HSE06 (relaxed in HSE06) gives H interstitial in amorphous In-Ga-Zn-O (In:Ga:Zn = 2:3:1) (remark: a learned potential made the glass; not checked against measurements; only 13 of 32 sites gave a value; in r2SCAN it would probably ionise first at some sites; a larger cell would probably lower r2SCAN's barrier at some sites) an inter-site standard deviation of the lowest single-step barrier, metal-bound H to hydroxyl, charge -1 of 0.35 eV. HSE06 gives a-Ga$_2$O$_3$ containing one V_O (remark: a learned potential made the glass; not checked against measurements) a standard deviation over sites of the lowest single-hop vacancy migration barrier, charge +2 of 0.30 eV. HSE06 (relaxed in HSE06) predicts that H interstitial in amorphous In-Ga-Zn-O (In:Ga:Zn = 3:1:2) (remark: a learned potential made the glass; not checked against measurements; in r2SCAN it would probably ionise first at some sites) has a spread (1σ) over sites in the smallest single-hop diffusion barrier of H among the cations, charge state -1 of 0.40 eV. HISS predicts that H at an interstitial site in amorphous In-Zn oxide (In:Zn = 1:2 at. ratio) (remark: a learned potential made the glass; not checked against measurements; in r2SCAN it would probably ionise first at some sites; a larger cell would probably lower r2SCAN's barrier at some sites) has a spread (1σ) over sites in the smallest single-hop diffusion barrier of H among the cations, charge state -1 of 0.40 eV. DD-PBE0 predicts that an O vacancy holding one H in amorphous InGaZnO4 of low density (5.53 g/cm³) (remark: a learned potential made the glass; not checked against measurements) has a spread (1σ) over sites in the smallest single-hop diffusion barrier of H among the cations, charge state +1 of 0.86 eV and an inter-site standard deviation of the lowest single-step barrier, metal-bound H to hydroxyl, charge +1 of 0.24 eV. HSE06 predicts that H interstitial in amorphous In-Ga-Zn-O (In:Ga:Zn = 5:1:3) (remark: a learned potential made the glass; not checked against measurements; in r2SCAN it would probably ionise first at some sites; a larger cell would probably lower r2SCAN's barrier at some sites) has a spread (1σ) over sites in the smallest single-hop diffusion barrier of H among the cations, charge state -1 of 0.35 eV. DD-PBE0 predicts that oxygen vacancy in amorphous In–Ga–Zn–O (In:Ga:Zn = 2:1:3) (remark: a learned potential made the glass; not checked against measurements; in r2SCAN it would probably ionise first at most sites; a larger cell would probably lower r2SCAN's barrier at most sites) has a standard deviation over sites of the lowest single-hop vacancy migration barrier, charge 0 of 0.72 eV. HISS predicts that interstitial H in amorphous In-Zn oxide (In:Zn = 1:1) (remark: a learned potential made the glass; not checked against measurements) has a σ(E$_m$,min) over sites, proton hop to another O, q = +1 of 0.31 eV. DD-PBE0 predicts that an O vacancy binding two H atoms in amorphous In-Zn-O (In:Zn = 1:5) (remark: a learned potential made the glass; not checked against measurements; in r2SCAN it would probably ionise first at some sites) has a spread (1σ) over sites in the smallest single-hop diffusion barrier of H among the cations, charge state 0 of 0.22 eV. DD-PBE0 predicts that interstitial H in amorphous In-Ga oxide (In:Ga = 1:1) (remark: a learned potential made the glass; not checked against measurements; only 9 of 32 sites gave a value; in r2SCAN it would probably ionise first at some sites; a larger cell would probably lower r2SCAN's barrier at some sites) has an inter-site standard deviation of the lowest single-step barrier, metal-bound H to hydroxyl, charge -1 of 0.43 eV. HISS gives interstitial H in amorphous In-Ga-Zn oxide (In:Ga:Zn = 1:1:4) (remark: a learned potential made the glass; not checked against measurements; in r2SCAN it would probably ionise first at some sites) a spread (1σ) over sites in the smallest single-hop diffusion barrier of H among the cations, charge state -1 of 0.37 eV. HSE06 (relaxed in HSE06) gives H_O (one H on an O site) in amorphous In-Ga-Zn oxide with In:Ga:Zn = 2:1:2 (remark: a learned potential made the glass; not checked against measurements; in r2SCAN it would probably ionise first at some sites) an inter-site standard deviation of the lowest single-step barrier, metal-bound H to hydroxyl, charge +1 of 0.31 eV.